Computed values

Crystal  Case  Method  Remark  Result
surface reaction Ta(NH)Cl4(ads) → Ta(HCl)NCl3(ads) on N-terminated ε-TaN(10-11)  -  optB88-vdW//rev-vdW-DF2  the same calculation in rev-vdW-DF2 missed its lab check; a bond is so stretched that an adsorbate may be little more than its pieces; the barrier may be too low, as DFT didn't follow the whole path; the barrier may be far too high, as the path may not begin at the reactant's lowest pose  activation energy from the adsorbed reactant 2.66 eV
decomposition of surface-bound SiCl2 to surface-bound SiCl and Cl on Rh(111) with 15.9 coadsorbed Si atoms per nm²  slab area 1.01 × 10⁻¹⁴ cm² per cell  RPBE//rev-vdW-DF2  -  activation energy from the adsorbed reactant 0.46 eV; reverse reaction barrier with respect to separately adsorbed products 0.24 eV; transition-state energy referenced to the vapour-phase reactant -0.66 eV; change in transition-state energy from the clean surface, with both energies relative to the gas 1.71 eV
*Al(CH3)BrCl → *AlBrCl + *CH3 on the Al-terminated (110) facet of Al3Ti  -  optB88-vdW//rev-vdW-DF2  the same calculation in rev-vdW-DF2 missed its lab check  activation energy from the adsorbed reactant 0.35 eV; transition-state energy referenced to the vapour-phase reactant -1.45 eV
Cl–Si bond cleavage in adsorbed SiCl on Ni(111), leaving Cl* and Si*  -  optB88-vdW//rev-vdW-DF2  the same calculation in rev-vdW-DF2 missed its lab check  activation energy from the adsorbed reactant 0.64 eV
cyclo[C(CH2)CCHCHCH]_ads → cyclo[C(CH)CCHCHCH]_ads + H_ads at the Al/Sc-terminated Al3Sc(111) surface  -  RPBE//rev-vdW-DF2  -  activation energy from the adsorbed reactant 1.03 eV
the reaction acac* → CH3C(O)CHC(CH2)O* + H* on Si-terminated MnP-type RhSi(011) (axes b < a < c)  acac: acetylacetonate  RPBE//rev-vdW-DF2  -  activation energy from the adsorbed reactant 0.51 eV
reaction Al(N(CH3)2)(CH3)2* → Al(N(CH3)2)(CH3)* + CH3* on Mo(321)  -  RPBE//rev-vdW-DF2  -  activation energy from the adsorbed reactant 0.04 eV; transition-state energy referenced to the vapour-phase reactant -1.46 eV
CH3OH(ads) → CH3O(ads) + H(ads) on the Pt(111) surface  -  RPBE//rev-vdW-DF2  -  activation energy from the adsorbed reactant 0.94 eV; transition-state energy referenced to the vapour-phase reactant 0.99 eV